amorphous InGaZnO_x (In/Ga/Zn molar ratio 3/2/1), O atom (bonded to 3 In and 1 Zn; 3.34 Å from the defect) at an O vacancy holding one H (charge -1; as H on metal; the missing O was bonded to 4 In; nearest metals In at 1.9 Å, In at 2.1 Å, In at 2.4 Å, In at 2.9 Å and Ga at 3.5 Å)
functional: r²SCAN
remark: such values missed their lab check; a learned potential made the glass; it may ionize in a larger cell; metals trap two of the electrons, and in HSE06 such forms are almost never as stable as charge +1
¹⁷O quadrupolar coupling constant C_Q: 1.05 MHz
ηQ: 0.54

TiN (Fm-3m), randomly placed F atoms on N sites, 12.0 per 100 lattice sites, or 24% of the N sites
functional: GGA-PBEsol
typical spacing from one fluorine atom to the closest other fluorine atom: 2.51 Å
typical nearest-neighbor distance from F to N: 2.82 Å
typical nearest-neighbor distance from F to Ti: 2.15 Å
typical spacing from one nitrogen atom to the closest other nitrogen atom: 2.97 Å
typical nearest-neighbor distance from N to Ti: 1.99 Å
typical spacing from one titanium atom to the closest other titanium atom: 2.76 Å

wurtzite AlN with Zn on 16.7% of the cation sites and Hf on 16.7% of the cation sites, (0001) film at -2% biaxial strain, one quasi-random Al32Zn8Hf8N48 cell, uniform polarization reversal through the layered hexagonal structure
functional: r²SCAN
remark: the same calculation in r2SCAN+rVV10 missed its lab check; real films switch at far lower fields
Ec,int from the path's maximum slope, forward direction: 37.2 MV/cm
intrinsic coercive field from max. dE/dP along the path, backward switching: 37.5 MV/cm

amorphous Ta2O5 with 4.7 OH per nm², etch step HF(g) → F (on 1 Ta) + H (on 1 OH) (HF splitting its H-F bond, starting over Ta and O), 1.27 nm² cell
functional: HSE06-D3(BJ)//r2SCAN+rVV10
remark: not checked against measurements; one patch of a glass that a learned potential made; the surface is metastable, as it has a lower form
activation barrier relative to the adsorbed reactants: 0.54 eV
TS energy relative to isolated reactants: -0.41 eV
back-reaction barrier: 0.17 eV

the reaction HCHO* → CH2* + O* on Mo(110) precovered with 2.3 (Cp) per nm², 1.75 nm² cell
functional: r2SCAN+rVV10//rev-vdW-DF2
remark: the same calculation in rev-vdW-DF2 missed its lab check on clean surfaces' barriers; the clean surface's cell may differ in width
transition-state destabilisation relative to the clean surface, both energies referenced to the gas (positive = less stable): 0.10 eV

4H-silicon carbide, defect pair of Cl replacing C and a Si-on-C antisite defect, 4H polytype, charge +2, spin 1/2, on the hexagonal site of C and the quasi-cubic site of C, about Cs symmetry, nucleus: C with 4 Si at 1.84 to 1.88 Å, 1.84 Å from the atom with the most spin, mean of 2 alike
functional: r2SCAN on HSE06 geometries
spin density integrated over the atom's Voronoi cell: 0.025 electrons

the aqueous conversion of [Pt(C2H6NO)(OH)3(H2O)] (octahedral, singlet, ligand bound by 1 alcohol O and 1 amine N) to [Pt(C2H7NO)(OH)4] (octahedral, singlet, ligand bound by 1 alcohol OH and 1 amine N, protonated at coordinated alcohol O), balanced by liquid water; ligand, in any protonation state: ethanolamine
functional: ωB97M-V/SMD//B3LYP-D4 with no outer waters
remark: not checked against measurements
ΔG° at 25 °C: 8.8 kJ/mol

inward diffusion of S at the Si-terminated NiSi2(111) surface, 2.0 S atoms/nm², from its most stable site up to 2.58 Å deep to that 2.58 to 5.16 Å deep
functional: r2SCAN+rVV10 on rescaled rev-vdW-DF2 geometries
remark: not checked against measurements; a host atom moved far off its site; metastable, as a structure with a displaced host atom lies lower; a whole plane shifted sideways, so it may depend on the slab's size; not the effective barrier, as the route passes a lower minimum that would trap the atom
transition-state energy relative to the initial state, excluding zero-point energy: 1.13 eV

hydroxylated monoclinic HfO2(-111), with 2.3 terminal OH and 2.3 bridging OH per nm², band of the bend of OH bonded to two Hf (the higher in wavenumber of 2 such; 2 modes per cell) at the reacting site before the step O-H* + Si2Cl6 → O-Si(SiCl3)Cl2* + HCl (SiCl3 = trichlorosilyl), 1.3 nm² cell
functional: r2SCAN+rVV10
remark: not checked against measurements
infrared intensity per cell for polarization perpendicular to the surface: 2.0 km/mol

B-substituted Si dangling-bond site (two Si and one O back-bonds) near the HfSiO4/Si(001) interface, 0.7 Å into the silicon from its upper (001) interface with HfSiO4 (interface 1)
functional: HSE06
remark: one site in one model; a metastable level; a nearby site is lower; a lower state of another sort isn't counted; includes a wider rearrangement of the stack; the carrier is trapped on other atoms nearby; this method missed its lab check
+1/0 CTL with respect to the VBM of Si: 0.64 eV

substitutional Al on the Si site near the interface of SiO2 on the polar faces of Al0.25Ga0.75N, 2.4 Å inside a-SiO2, from interface 1, the metal face (0001) of Al0.25Ga0.75N against SiO2, at a 4-fold O-coordinated site
functional: HSE06
remark: one site in one model; this method missed its lab check
(0/-1) charge transition level above the VBM of Al0.25Ga0.75N: 0.27 eV
E_CBM(Al0.25Ga0.75N) − ε(0/-1): 3.45 eV
ε(0/-1) − E_VBM, a-SiO2: 1.28 eV
depth of the (0/-1) defect level below the conduction band edge of amorphous SiO2: 6.20 eV

solid Gd(C2H12B2N)3(thf) (C2H12B2N has SMILES [BH3-][N+]([BH3-])(C)C), molecular crystal, space group Pca21, 8 formula units per primitive cell, an ordered model of a disordered crystal
functional: r2SCAN+rVV10//rev-vdW-DF2
remark: the same calculation in rev-vdW-DF2 missed its lab check on differences between like compounds
electronic energy change on sublimation (no vibrational terms): 134.4 kJ/mol
Δ_subH at 298 K (approximated by static Δ_subE − 2RT): 129.4 kJ/mol

CHOH adsorbed on Ru(0001) precovered with 1.3 chd per nm², 1.59 nm² cell, chd: 1,3-cyclohexadiene
functional: r2SCAN+rVV10//rev-vdW-DF2
remark: the same calculation in rev-vdW-DF2 missed its lab check on clean surfaces; an adsorbed state may be short-lived; the search may have missed a lower arrangement of the layer; the clean surface's cell may differ in width
adsorption energy difference from the bare surface (positive if weaker): 0.01 eV

TiSi2 (Fddd), free-standing 1.24 nm thick (010) film, with a the shortest axis and c the longest, 18 atomic layers, both faces Si-terminated and cut 0.72 Å above the next Ti layer, with 4.9 F atoms/nm² adsorbed in an ordered layer on the top face, 300 K, current along [100]
functional: PBEsol on rescaled r2SCAN geometries
remark: not checked against measurements
ballistic conductance normalised to width: 7.06 G₀/nm
Sharvin conductance per unit cross section GSh/A: 0.445 ×10¹⁵ S/m²
area-normalized ballistic conductance relative to bulk: 0.662
conductivity relative to bulk at the same constant relaxation time: 0.425
ballistic conductance ratio G/G_clean (same crystallographic direction): 0.753

α-cristobalite SiO2(101) surface with 4.9 single silanol groups per nm², band of the bend of OH bonded to Si (mixed with the Si-O stretch of OH bonded to Si; one mode per cell) at the reacting site before the step O-HfBr3* + H2S → O-HfBr2(SH)* + HBr (earlier: HfBr4 binds at O-H and loses Br as HBr), computational cell 1.6 nm² in area
functional: rev-vdW-DF2
remark: such values missed their lab check in r2SCAN+rVV10
harmonic frequency: 885 cm⁻¹

an α-In2Se3-type monolayer of GaInSeTe2 (Te-Ga-Se-In-Te from the bottom), the polar form is the one with its fourfold metal below, in a form with sixfold metals and the middle anion centred (AbCaB), on the polar form's lattice
functional: LDA
remark: not checked against measurements; the gap closes away from the polar form, so it's sensitive to the k-mesh
total-energy difference E − E(polar): 588.15 meV per 5-atom cell

CuAu-type In0.5Ga0.5As, defect pair of Be replacing Ga and S replacing As, In and Ga in alternate (001) planes (the real alloy is mostly random), charge 0, Cs symmetry, local vibrational mode: the highest of 3
functional: HSE06 at r2SCAN's lattice
harmonic wavenumber for a supercell of 64 lattice sites with single-k-point sampling: 455 cm⁻¹

OH/α-Al2O3(1-102) adsorption system, bare surface, non-dissociative adsorption, θ = 0.82 nm⁻²
functional: r2SCAN+rVV10
remark: the gap nearly closes, so it's sensitive to the cell and method
minimum O-Al distance between adsorbate O and surface Al: 1.80 Å
closest H···O hydrogen-bonding contact from adsorbate O-H to the acceptor O: 2.02 Å
maximum change in O–H bond length upon adsorption: 0.003 Å

amorphous Ga-Zn oxide (Ga:Zn = 2:1), metal atom (of those within 4 Å) whose 1s level changes most at interstitial H (charge +1)
functional: HSE06 ΔSCF on r2SCAN geometries
remark: not checked against measurements; a learned potential made the glass; without the cell's charged background, about 0.2 eV higher per unit of positive charge; some sites include a lasting rearrangement of the glass
Ga 2p ⟨ΔEb⟩ over 19 Ga sites (zero at the mean Ga binding energy of the film without defects): 0.20 eV
Ga 2p binding energy minus its mean value in the defect-free film (minimum over 19 Ga sites): -0.54 eV
ΔBE(Ga 2p) relative to the Ga mean in the defect-free film (max of 19 Ga sites): 0.78 eV
average Ga 2p binding energy shift of the 14 Ga atoms coordinated by 4 O, with respect to the Ga average in the defect-free film: 0.25 eV
average Ga 2p binding energy shift of the 4 Ga atoms coordinated by 5 O, with respect to the Ga average in the defect-free film: 0.24 eV
Zn 2p ⟨ΔEb⟩ over 13 Zn sites (zero at the mean Zn binding energy of the film without defects): 0.26 eV

clean ZnO(10-10) (wurtzite), reaction SiH(NMe2)3 → SiH(NMe2)2* + NMe2* (dissociative adsorption), slab model with a 1.34 nm² lateral cell
functional: RPBE//r2SCAN+rVV10
remark: not checked against measurements
reactant adsorption energy (negative if bound): 0.04 eV
E_rxn (product vs. separated reactants): 0.11 eV
reaction energy relative to the separated reactants, product at the best site found: -0.67 eV

wurtzite aluminum nitride (No. 186), W replacing Al, charge -1, spin 2, about Cs symmetry, nucleus: Al with 4 N at 1.83 to 1.90 Å, 3.32 Å from the atom with the most spin, mean of 2 alike
functional: HSE06
remark: sensitive to the k-mesh
aluminum-27 nuclear quadrupole coupling eQV_zz/h: -3.67 MHz
quadrupolar asymmetry parameter ηQ: 0.58
spin density integrated over the atom's Voronoi cell: 0.024 electrons
integrated s spin density inside the atomic PAW sphere: 0.004 electrons
p-projected spin magnetization within the atom's PAW sphere: 0.005 electrons
d contribution to the site's PAW-sphere spin magnetisation: 0.005 electrons

amorphous indium-zinc oxide (5:1 In:Zn), In atom (bonded to 5 O; 3.18 Å from the defect) at interstitial H (charge -1; as H on metal; nearest metals In at 1.9 Å, In at 1.9 Å, In at 3.2 Å, In at 3.2 Å and In at 3.5 Å)
functional: r²SCAN
remark: such values missed their lab check, which had only other elements; a learned potential made the glass; usually not the lowest form at this charge; includes a lasting rearrangement of the glass
nuclear quadrupole interaction constant C_Q(¹¹⁵In): 193 MHz
ηQ: 0.69

hydroxyl-terminated β-Ga2O3(010), 5.8 terminal OH and 5.8 bridging OH per nm², reaction O-H* + Ga(acac)3 → O-Ga(acac)2* + Hacac (first ligand exchange), slab model with a 1.37 nm² lateral cell
functional: ωB97M-V//r2SCAN+rVV10
remark: not checked against measurements
E_rxn (separated products vs. separated reactants): -0.05 eV
reaction energy from separated reactants to separated products, best site found: -0.95 eV
E_rxn with the gaseous product still adsorbed, relative to the separated reactants: -1.13 eV
product desorption energy: 1.09 eV

amorphous gallium-zinc oxide (1:5 Ga:Zn), Zn atom (with a share of the trapped electrons; neighbours O at 2.05, 2.06 and 2.14 Å; nearest metal Zn at 2.42 Å; 3.67 Å from the defect) at interstitial H (charge -1; as a hydroxyl; nearest metals Zn at 2.3 Å, Zn at 2.3 Å, Zn at 2.4 Å, Zn at 2.6 Å and Zn at 2.9 Å)
functional: LAK ΔSCF on r2SCAN geometries
remark: not checked against measurements; a learned potential made the glass; it may ionize in a larger cell; metals trap two of the electrons, and in HSE06 such forms are almost never as stable as charge +1; includes a lasting rearrangement of the glass; without the cell's charged background, about 0.2 eV higher per unit of positive charge
Zn 2p XPS binding energy shift vs. the mean over Zn atoms in the defect-free film: -0.41 eV